First-principles data

## non-crystalline In–Ga–Zn oxide with [In]:[Ga]:[Zn] = 10:1:1, Ga atom (bonded to 4 O; 2.92 Å from the defect) at interstitial H (charge -1; as H on metal; nearest metals In at 1.8 Å, In at 2.1 Å, Ga at 2.9 Å, In at 3.6 Å and In at 3.7 Å)
HSE06 on r2SCAN geometries results
remark: such values missed their lab check; a learned potential made the glass; usually not the lowest form at this charge
⁷¹Ga quadrupolar coupling constant C_Q: 22.4 MHz

## amorphous Ga2O3, Ga atom (bonded to 5 O at 1.83 to 2.13 Å), defect-free, quenched sample 1
HSE06 on r2SCAN geometries results
remark: such values missed their lab check; a learned potential made the glass
⁷¹Ga quadrupolar coupling constant C_Q: -18.6 MHz